First-principles data

Calculations on a ferroelectric Pca2_1 HfO₂(001) film sandwiched between N-terminated WN(0001) electrodes under short-circuit conditions (thickness 8 cation planes, NiAs-structured WN strained in plane to the ferroelectric, atomically sharp interfaces, monodomain, polarization with respect to the cubic fluorite phase) with r²SCAN+rVV10 (remark: the same calculation in HSE06 missed its lab check; the electrode is strained by up to 6.7%; an electrode reconstructed) yield an electron barrier (interface that the polarization points away from) of 1.74 eV and a hole barrier (interface that the polarization points toward) of 0.18 eV.

With r²SCAN, we obtain for an O atom (bonded to 1 In and 2 Ga; 2.65 Å from the defect) at an O vacancy (charge +2; the missing O was bonded to 1 In, 1 Ga and 1 Zn; nearest metals Zn at 2.3 Å, In at 2.4 Å, Ga at 2.6 Å, In at 3.0 Å and In at 3.2 Å) in amorphous phase of In-Ga-Zn-O with 2:3:1 cation stoichiometry (remark: such values missed their lab check; a learned potential made the glass; includes a lasting rearrangement of the glass; the sign means little, as η is near 1) a quadrupole coupling C_Q of ¹⁷O of 4.29 MHz and a field-gradient asymmetry η of 0.91.

Calculations on an O atom (bonded to 4 In; 3.10 Å from the defect) at interstitial H (charge +1; as a hydroxyl; nearest metals In at 2.7 Å, Zn at 2.7 Å, In at 2.8 Å, In at 2.9 Å and In at 3.2 Å) in amorphous ternary oxide containing indium and zinc in a mole ratio of 5 to 1 with r²SCAN (remark: such values missed their lab check; a learned potential made the glass; includes a lasting rearrangement of the glass) yield a quadrupole coupling C_Q of ¹⁷O of -1.40 MHz and a field-gradient asymmetry η of 0.74.

Calculations on the reaction Rh(acac)(cod)* → Rh(cyclo[CH2CH2CHCHCH2CHCHCH])(acac)* + H* on Rh(100) (acac: acetylacetonate, cod: 1,5-cyclooctadiene) with harmonic transition-state theory on r²SCAN+rVV10//rev-vdW-DF2 (remark: the same calculation in rev-vdW-DF2 missed its lab check on barriers) yield a log10 of the forward rate constant in s⁻¹ (200 °C) of 9.1, a log10 of the forward rate constant in s⁻¹ (300 °C) of 9.7, a log10 of the forward rate constant in s⁻¹ (400 °C) of 10.2, a log10 of the backward rate constant in s⁻¹ (300 °C, per site at unit coverages) of 5.0 and a log10 of the reaction probability per collision from the gas (300 °C) of 0.0.

With rev-vdW-DF2, we obtain for an adatom of vanadium on free-standing monolayer 2H-MoS2 (remark: not checked against measurements) a formation energy when neutral (from bcc V) of 2.90 eV.

With r²SCAN on HSE06 geometries, we obtain for an arsenic-on-silicon substitution paired with a scandium-on-silicon substitution in 4H-SiC (space group P6₃mc, no. 186) (4H polytype, charge +1, spin 1/2, on the hexagonal site of Si and the quasi-cubic site of Si, about Cs symmetry, nucleus: As with 4 C at 1.88 to 1.94 Å, part of the defect, 5.11 Å from the atom with the most spin) (remark: the isotropic part lacks core polarization; in a test radical the isotropic part was over 25% off the all-electron value) an isotropic ⁷⁵As hyperfine coupling a of 0.30 MHz and an axial ⁷⁵As hyperfine coupling b (A∥ = a + 2b) of 0.19 MHz.

With RPBE//rev-vdW-DF2, we obtain for the dissociation of adsorbed RuCl₂(CO)₃ into adsorbed RuCl(CO)₃ and adsorbed Cl on the Al-terminated (100) surface of RuAl precovered with 3.7 Cl per nm² (supercell area of 1.07 nm²) (remark: the barrier may be too high, as the path starts above the reactants' lowest state; the search may have missed a lower arrangement of the layer) an activation barrier from the adsorbed reactant of 1.01 eV and an energy of the transition state relative to the gas-phase reactant of -1.24 eV.

Calculations on aqueous HF/H₃O⁺ cleavage of the Ge–Ge bond in GeH(GeH₃)(OH)–GeH₃, a cluster model for germanium (+3 explicit H2O, [preassociated etchant] = 1 M, direct path, no adduct, not the lowest found) with PBE0-D3(BJ)/SMD//B3LYP-D4 (remark: this method missed its lab check; the vibrations don't confirm a saddle; ωB97M-V's barriers for Ge and SiGe are far above those from measured etch rates) yield a Gibbs energy barrier at 25 °C (largest rise from the reactants or any minimum reached first) of 155.2 kJ/mol.

With r²SCAN-D4/SMD//B3LYP-D4 with no outer waters and a literature proton hydration energy, we obtain for the acid dissociation [Mg(C₃H₃O₄)(H₂O)₄]⁺ ⇌ [Mg(C₃H₂O₄)(H₂O)₄] + H⁺ in water (ligand, in any protonation state: malonate) (remark: the same calculation in ωB97M-V/SMD missed its lab check; the method's mean absolute error on like measurements is 4.0 log units) a pKa at 25 °C of 2.2.

With rev-vdW-DF2, we obtain for the band of the O-H stretch of hydrogen-bonded OH bonded to Si (the lower in wavenumber of 2 such; one mode per cell) at the reacting site after the step O-H* + SiMe3(OEt) → O-SiMe2(OEt)* + CH4 on low-cristobalite SiO₂(101) (single-silanol coverage: 4.9 nm⁻²) (1.6 nm² surface cell) (remark: not checked against measurements; the product may have lower forms) an infrared intensity (per cell, field normal to the surface) of 190 km/mol.

With r²SCAN ΔSCF on r²SCAN+rVV10 geometries, we obtain for a surface Al atom (bonded to 3 O, and to N of the adsorbate; 0.4 Å above the adsorbate-free surface's top heavy atom; one of 3 alike) beside intact adsorbed Al(NMe2)3 on bare α-Al₂O₃ (0001) substrate (adsorption density 0.73 nm⁻²) (remark: its lab check passed, but had no case like this; partly dissociated, with a bond stretched by over 18%) a core-level Al 2p3/2 binding-energy shift (relative to the substrate's own line) of -0.34 eV, an initial-state part of the Al 2p3/2 shift (relative to the substrate's own line) of -0.53 eV and a final-state (screening) part of the Al 2p3/2 shift (relative to the substrate's own line) of 0.19 eV.

With rev-vdW-DF2, we obtain for the band of the rock of CH3 bonded to Si (mixed with the antisymmetric Si-C stretch of CH3 bonded to Si; the 3rd highest in wavenumber of 3 such; 2 modes per cell) at the reacting site after the step SiMe3(NMe2) → SiMe3* + NMe2* on bare Au(111) (1.2 nm² cell) (remark: such values missed their lab check in r2SCAN+rVV10; the real surface's full reconstruction is left out; the product may have lower forms) a harmonic wavenumber (intensity-weighted mean) of 664 cm-1.